Computed values

HfZrO4 in Pc, Co on Hf's site, polar orthorhombic phase, Hf and Zr in alternate (001) planes, charge +1, spin 1, about C1 symmetry, nucleus: Co with 6 O at 1.85 to 1.95 Å, part of the defect and with the most spin; PBEsol on HSE06 geometries (remark: transition-metal guests' couplings missed their lab check; a lower, rearranged state exists; the ground state is unsure; another electronic state than HSE06's; the orbital term is left out, and may be large); ⁵⁹Co Fermi contact coupling constant -84.2 MHz; b(⁵⁹Co) (defined by A∥ = a + 2b) -57.7 MHz
antiferrodistortive strontium titanate, Co_Ti center, charge +1, spin 1, about C1 symmetry, nucleus: Co with 6 O at 1.75 to 1.99 Å, part of the defect and with the most spin; DD-PBE0 on HSE06 geometries (remark: transition-metal guests' couplings missed their lab check; a lower, rearranged state exists; some of the distortion may be the host's own; the orbital term is left out, and may be large); ⁵⁹Co Fermi contact coupling constant -92.6 MHz; b(⁵⁹Co) (defined by A∥ = a + 2b) 65.9 MHz